Computed values

When interstitial C in GaAl7N8 (space group Cm) (an ordered alloy) is calculated with r²SCAN, the Bader charge of the C atom (defect charge +4) is 1.13 e, the Bader charge of the C atom (defect charge +2) is 0.59 e, the Bader charge of the C atom (defect charge +1) is 0.03 e, the Bader charge of the C atom (defect charge -1) is -0.91 e and the Bader charge of the C atom (defect charge -2) is -1.73 e.
We ran r²SCAN on a S dopant on a Ni site in MnP-type nickel monosilicide (space group Pnma) (remark: not checked against measurements) and found that its relaxation volume is 11.5 Å³, its slope of the formation energy with tensile biaxial strain in the (001) plane is -127 meV/% and its slope of the formation energy with tensile strain under uniaxial stress along [100] is -12 meV/%.
When an N vacancy near the interface of Si3N4 on the polar faces of GaN (4.0 Å into the amorphous Si3N4 from interface 2, the N face, (000-1), of GaN against Si3N4, at a site bonded to 3 Si) is calculated with HSE06 (remark: one site in one model; not converged with the cell's size; this method missed its lab check), the effective correlation energy U (charge +2) is -1.21 eV.
When the gas-phase dissociation Fe(acac)2 → Fe(acac) + acac (acac: acetylacetonato) is calculated with r²SCAN-D4//ωB97X-D3(BJ) (remark: not checked against measurements; a ground state's spin is unsure), the bond dissociation energy at 0 K is 4.91 eV.
We ran r²SCAN + SOC + Boltzmann transport with a constant relaxation time on LaCo2B2 (space group I4/mmm) (r2SCAN structure) (remark: the same calculation in r2SCAN missed its lab check on Hall coefficients for a constant mean free path) and found that its ordinary weak-field Hall coefficient at 295 K (negative if electron-like) (field along a) is 0.138 ×10⁻¹⁰ m³/C, its ordinary weak-field Hall coefficient at 295 K (negative if electron-like) (field along c) is 4.30 ×10⁻¹⁰ m³/C and its ordinary weak-field Hall coefficient at 295 K (negative if electron-like) (averaged over directions) is 1.52 ×10⁻¹⁰ m³/C.
When an Sb atom inserted into amorphous InGaZnO4 (defect charge +5, E_F at mid-gap, mean over cells (lowest-energy site in each)) is calculated with PBEsol on r²SCAN geometries (remark: not checked against measurements; a learned potential made the glass), the solution energy (against bulk Sb) is -2.15 eV and the solution energy (against a free Sb atom) is -5.25 eV.
We ran RPBE//r²SCAN+rVV10 on the reaction C6H13S* → C6H12 + SH* at a full inhibitor layer of hexanethiol (bound by HexSH → C6H13S* + ½ H2; 6.1 per nm²) on bare W(110) surface (A = 1.48 nm² per cell) (remark: r2SCAN+rVV10 missed its lab check on layers' densities and losses; the product isn't quite the equation's; the reference surface relaxed to a lower form) and found that its reaction energy (to the adsorbed products) is 1.47 eV.
We ran r²SCAN on an O atom (bonded to 2 In and 1 Zn; 3.27 Å from the defect) at an O vacancy holding one H (charge -1; as H on metal; the missing O was bonded to 2 Ga and 2 Zn; nearest metals Zn at 2.0 Å, Ga at 2.0 Å, Zn at 2.0 Å, Ga at 2.4 Å and Zn at 3.3 Å) in glassy InGaZnO4 (remark: not checked against measurements; a learned potential made the glass; metals trap two of the electrons, and in HSE06 such forms are almost never as stable as charge +1; without the cell's charged background, about 0.2 eV higher per unit of positive charge; with the core hole its sign may differ) and found that its initial-state O 1s binding-energy shift (relative to its element's mean in the defect-free film) is -0.83 eV and its initial-state O 1s binding-energy shift (relative to the same atom without the defect) is -0.05 eV.
When an O vacancy (charge +1; the missing O was bonded to 2 In, 1 Ga and 1 Zn; nearest metals In at 1.7 Å, Ga at 1.8 Å, Zn at 2.6 Å, In at 2.6 Å and Ga at 3.7 Å) in amorphous In-Ga-Zn oxide (In:Ga:Zn = 1:3:2) is calculated with r²SCAN (remark: not checked against measurements; a learned potential made the glass; this form is never the stable one in HSE06), the standard deviation of the whole ESR pattern from In, Ga and H hyperfine splittings is 305.4 mT, the standard deviation of the whole ESR pattern from In, Ga and H hyperfine splittings (without the nucleus that adds most) is 9.1 mT and the participation ratio of the spin (as a share of a cell of about 170 atoms) is 0.050.
When the gas-phase dissociative electron attachment e⁻ + Ge(NMe2)2 → Ge(NMe2) + NMe2⁻ is calculated with B2GP-PLYP-D3(BJ)//ωB97X-D3(BJ) (remark: not checked against measurements), the thermochemical threshold energy at 0 K is 2.47 eV.
We ran r²SCAN ΔSCF on r²SCAN+rVV10 geometries on a Cl atom (in ClMoO2; bonded to Mo; accepting 2 H bonds from N) of the adsorbed product of the step N-H* + MoO2Cl2 → N-MoO2Cl* + HCl on (111) surface of TiN with a full NH overlayer where the next nitrogen layer would lie (adsorbate coverage of 1.08 per nm²) (remark: not checked against measurements; an idealized termination; the product may have lower forms) and found that its core-level Cl 2p3/2 binding-energy shift (relative to Cl bonded to Mo in gaseous MoO2Cl2, after adding the adsorbate-free surface's work function) is -4.55 eV, its initial-state part of the Cl 2p3/2 shift (relative to Cl bonded to Mo in gaseous MoO2Cl2, after adding the adsorbate-free surface's work function) is -2.48 eV and its final-state (screening) part of the Cl 2p3/2 shift (relative to Cl bonded to Mo in gaseous MoO2Cl2, after adding the adsorbate-free surface's work function) is -2.07 eV.
We ran r²SCAN with a full core hole on the mean spectrum of 8 random O atoms in amorphous In-Ga-Zn oxide (In:Ga:Zn = 2:1:2) (defect-free, quenched sample 1, 1 eV broadening, energy scale calibrated to ZnO's measured peak) (remark: such values missed their lab check; a learned potential made the glass) and found that its onset of the O K-edge absorption (where the cross-section reaches 0.25 Mb) is 531.84 eV, its centroid of the O K-edge absorption (over 528 to 548 eV) is 538.52 eV, its peak energy of the O K-edge absorption (1st of 2 peaks) is 534.5 eV and its peak energy of the O K-edge absorption (2nd of 2 peaks) is 537.8 eV.
We ran HISS on interstitial N2 in amorphous In-Zn-O (In:Zn = 1:3) (at a site beside a void where it rests at charge 0 as an N2 molecule, with N bonded to Zn at 2.23 Å, and N bonded to Zn at 2.38 Å, Fermi level at the conduction band minimum, against N2 gas) (remark: a learned potential made the glass; not checked against measurements; without dispersion; one site in one model) and found that its formation energy (charge 0) is 2.60 eV.
When a Fe dopant on a Si site in beta-silicon nitride (charge +1, spin 5/2, about Cs symmetry, nucleus: Si with 4 N at 1.71 to 1.76 Å, 3.23 Å from the atom with the most spin) is calculated with HSE06 (remark: a state with opposed spins is lower; not HSE06's ground state; the isotropic part lacks core polarization), the isotropic ²⁹Si hyperfine coupling a is 4.55 MHz and the axial ²⁹Si hyperfine coupling b (A∥ = a + 2b) is -0.41 MHz.
We ran r²SCAN on wurtzite Al0.75Sc0.25N with As on 4.17% of the anion sites (stress-free, one quasi-random Al36Sc12N46As2 cell) and found that its static permittivity perpendicular to c (at fixed strain) is 9.79 and its static permittivity along c (at fixed strain) is 12.69.
When the reaction Ru(PhEt)(chd)* → Ru(cyclo[C(CHCH3)CHCHCHCHCH])(chd)* + H* on Ru(0001) precovered with 10.1 H per nm² (1.59 nm² cell, PhEt: ethylbenzene, chd: 1,3-cyclohexadiene) is calculated with harmonic transition-state theory on rev-vdW-DF2 (remark: this method missed its lab check on clean surfaces' barriers; the search may have missed a lower arrangement of the layer; any barrier to entering the layer is left out; may be too fast, as any rise to the separated fragments isn't counted), the log10 of the reaction probability per collision from the gas (300 °C, if the layer doesn't block it) is 0.0.